DFT results

Cd2Zn3S3Se2 (space group Imm2), +3% biaxial strain in the (010) plane, other dimensions held / DFT-r2SCAN / low-frequency dielectric constant 10
rhombohedral AlGaN2 (space group R3m), (0001)-plane biaxial strain: +0.8% / DFT-r2SCAN / low-frequency dielectric constant 9
tetragonal NbSbP2O10 (space group P4mm), (001)-plane biaxial strain: +0.8% / DFT-r2SCAN / low-frequency dielectric constant 12
monoclinic Sr2CdO2Br2 (space group C2/m) / r2SCAN+D3(BJ) / low-frequency dielectric constant 10